Task: estimate the HSE06 on r²SCAN geometries result for an O atom (bonded to 1 In, 2 Ga and 1 Zn; 3.59 Å from the defect) at interstitial H (charge -1; as a hydroxyl; nearest metals Ga at 2.4 Å, In at 2.5 Å, Zn at 2.5 Å, In at 2.8 Å and In at 2.8 Å) in InGaZnO4 (amorphous, quench rate = 270 K/ps) (remark: such values missed their lab check; a learned potential made the glass; metals trap two of the electrons, and in HSE06 such forms are almost never as stable as charge +1; includes a lasting rearrangement of the glass).
Answer: nuclear quadrupole coupling constant C_Q of ¹⁷O 2.19 MHz